First-principles data

Formula  Space group  Case  Method  Result
InGaBAlP4  Pm  under uniaxial strain of -3.6% in the [001] direction, other dimensions fixed  r2SCAN  lowest optical phonon frequency at Γ (imaginary shown as negative) 63.98 cm-1
Sr2AgAuO4  C2/m  (100) biaxial strain, ε = +1%  DD-RSH-CAM  calculated Eg (direct) 2.479 eV
Cd3InGa2P3Se3  Cm  -  rMS-RPBEl  E_form -0.38 eV/atom
TiCu2  P6/mmm  -  EAM (force field)  elastic constant C44 24.55 GPa; Poisson's ratio νH in the Hill approximation 0.316; vL (polycrystal) 4.830 km/s; speed of sound (shear waves, polycrystal) 2.504 km/s; Debye characteristic temperature from elastic data 346.0 K